Computed values

chalcopyrite CuGaTe2, Co_Cu defect, 1 of 8 replaced by r2SCAN+rVV10 -> net spin moment of the cell 2 μB, largest spin moment on one atom 1.858 μB
BaMgF4, slab cut parallel to the (010) plane, about 7 Å thick, with hydrogen in place of the outermost fluorine by HSE06+BSE -> binding energy of the lowest direct exciton 1.555 eV, energy of the lowest bright exciton 2.921 eV